## hexagonal Nb5Si3, vanadium incorporated on the silicon sublattice, site fraction 1/12
r²SCAN+SOC results
remark: doubtful: it includes the strain energy of another functional's geometry
energy of substitution: 2.4 eV

## SiGe in No. 25
r2SCAN meta-GGA results
lattice parameter along the a axis: 3.926 Å
lattice constant b: 15.70 Å
cell length c: 5.545 Å

## Ni3Ge in P63/mmc, neutral Ni-on-Ge antisite, 24-atom cell
TM results
average DOS within approximately ±0.4 eV of the Fermi level: 1.186 states/eV per atom
spin polarization around the Fermi energy: -14.16 %
maximum atom-resolved spin moment: 0.522 μB

## Ga8PAs4Sb3 in R3m, neutral Sb vacancy (site 2 of 3), 48-atom cell, from the pure elements
r2SCAN meta-GGA results
remark: doubtful
formation energy: 2.5 eV

## CdInSbSe, film with its surfaces parallel to the (11-20) planes, ~9 Å thick, indexed on the ordered crystal's axes, outermost Sb replaced by Bi
DFT (PBEsol) results
ionisation energy: 4.8 eV

## TaRu3Ge2 in P4/mmm, (110) surface, 8.5 Å film
HSE12 results
work function: 4.6 eV

## FrZnBi, (11-20) film, about 9 Å thick, with As for the outermost Bi
r2SCAN meta-GGA results
calculated band gap Eg: 1.0 eV

## K2CdGeSe4 in No. 121
MACE-MPA-0 (machine-learned potential) results
elastic tensor component C11: 26.57 GPa
elastic tensor component C12: 13.45 GPa
elastic tensor component C13: 7.96 GPa
elastic tensor component C33: 65.66 GPa
elastic tensor component C44: -0.61 GPa

## HfTiPd4Al2 in P-6m2, (11-20) surface, 4.2 Å film
DFT (PBEsol) results
calculated band gap Eg: 0.0 eV

## Hg3S2Se in P3m1
HSEsol+SOC results
calculated minimum direct band gap: 0.227 eV

## Al₂B₅N₇ in R3m, B-site Zn (site 2 of 5), x_Zn = 5%
AM05 results
remark: doubtful
total magnetization of the cell: 0.002 μB
maximum atom-resolved spin moment: 0.000 μB

## Sn2Mo2S5Se3 in No. 8, P_{S} center (next to 3 Sn), site fraction 1/15
HSEsol results
calculated widest band gap in the vicinity of the Fermi level: 0.313 eV
calculated highest occupied to lowest unoccupied eigenvalue gap: 0.000 eV

## Al2PAs in No. 166
OFR2 results
calculated band gap Eg: 0.0 eV

## Mg2PtAg3O6, film with its surfaces parallel to the (010) planes, thickness ≈ 14 Å, indexed as {11-20} in the underlying hexagonal cell, Ca substituted for the outermost Mg
DFT (PBEsol) results
mean NN distance: 2.019 Å
out-of-plane distance between the outermost atoms: 12.55 Å
minimum distance d_min from a substitution site to any atom in the rest of the slab: 2.200 Å

## CoNi4Cu2 in C2/m
PET-OMat-S (machine-learned potential) results
ΔHf: 0.0 eV per atom

## Ge3SiC4 in No. 6, neutral C_{Ge} center (1-fold site), 32 atoms/cell
DFT-LDA results
average DOS within approximately ±0.4 eV of the Fermi level: 0.233 states/eV per atom